PET-OMAD-S (machine-learned potential) run on ordered Mg0.125Zn0.875O in R3m, #160, (10-10)-plane biaxial strain: -0.5% finished: cell volume per atom = 11.8 Å3/atom
MACE-MPA-0 (machine-learned potential) run on LaY3O6 in Cm, +1.6% uniaxial strain along [001] finished: cell volume per atom = 14.7 Å3/atom
PBEsol run on Ga4InN6Y in Cm, #8 finished: mean Y-site bond distance (CN = 4) = 2.192 Å
r2SCAN run on monoclinic CoGe in C2/m, #12, strained +1.5% in shear between [010] and [100] finished: average DOS within approximately ±0.2 eV of the Fermi level = 0.522 states/eV per atom
PBE run on B2FeNi in Pmn21, #31, (001)-plane biaxial strain: +2.4% finished: unit-cell edge length a = 3.146 Å, cell length b = 5.326 Å, c lattice constant = 3.891 Å, theoretical density = 6.936 g/cm³, mean nearest-neighbour (NN) spacing = 1.971 Å, minimum first-shell coordination distance d_min of Fe = 2.045 Å
revTPSS run on Br3CsCu2 in Cmcm, #63, with the lattice vectors of CsCu2Cl3 finished: m_h* (harmonic average over directions) = 1.612 m0
PBE run on Ba3HfO9Ti2 in P4mm, #99 finished: unit-cell edge length a = 4.087 Å, c lattice constant = 12.33 Å, theoretical density = 6.693 g/cm³, mean nearest-neighbour (NN) spacing = 2.156 Å, minimum first-shell coordination distance d_min of Hf = 2.041 Å, largest Hf–ligand distance in the first coordination shell = 2.294 Å
PBEsol run on O6PbRu2Sr in I-42m, #121 finished: ΔH_f = -1.46 eV/atom
PBEsol run on AsGePZn in P3m1, #156 finished: theoretical density = 4.775 g/cm³, mean nearest-neighbour (NN) spacing = 2.346 Å, unit-cell edge length a = 3.902 Å, c lattice constant = 6.432 Å, mean Ge-site bond distance (CN = 4) = 2.449 Å
PBE run on FeMn2Pt3 in Pmmm, #47, with the lattice vectors of Mn2FeNi3 finished: average DOS within approximately ±0.2 eV of the Fermi level = 1.160 states/eV per atom
PW91 run on L12 FePt3 (remark: not the ground state) finished: lowest zone-centre optic mode frequency (negative when imaginary) = 78.08 cm-1
PBE run on AsTi in P63/mmc, #194, ε_[1-100] = -0.5%, uniaxial finished: cell volume per atom = 17.4 Å3/atom